Simulation summary

CPV3 [No. 63], (130) facet; the study of adsorption in BEEF-vdW (on RPBE's structures); BEEF-vdW ensemble uncertainty in the H adsorption energy 0.07 eV
AsCu3S4 [No. 215], (110) facet; the study of adsorption in BEEF-vdW (on RPBE's structures); BEEF-vdW ensemble uncertainty in the H adsorption energy 0.12 eV; BEEF-vdW uncertainty in the adsorption energy of CO 0.15 eV; standard deviation of E_ads(H) − E_ads(CO) over the BEEF-vdW ensemble 0.19 eV
Zr8C4N3 [C2/m], (20-1) surface; the study of adsorption in BEEF-vdW (on RPBE's structures); BEEF-vdW ensemble uncertainty in the H adsorption energy 0.14 eV
ZnRu2O6 [P321], (10-10) surface; the study of adsorption in BEEF-vdW (on RPBE's structures); BEEF-vdW ensemble uncertainty in the H adsorption energy 0.13 eV; BEEF-vdW ensemble uncertainty in the S adsorption energy 0.32 eV; spread of the difference between the H* and S* binding energies across the BEEF-vdW ensemble 0.25 eV